{"compound": "hydroxyl-terminated α-Al2O3(0001) at a bridging OH coverage of 15.3 nm⁻²", "system": "surface Al atom (bonded to 5 O, and to N of the adsorbate; 0.9 Å below the adsorbate-free surface's top heavy atom) beside the adsorbed product of the step OH* + aniline → NHPh* + H2O, surface concentration Γ = 0.73 nm⁻²", "method": "r²SCAN ΔSCF on r²SCAN+rVV10 geometries", "remark": "its calibration, in a metal, may not carry over; the product may have lower forms", "core-level Al 2p3/2 binding energy (from the vacuum level of the adsorbate-free surface, calibrated to one measured line) [eV]": 77.21}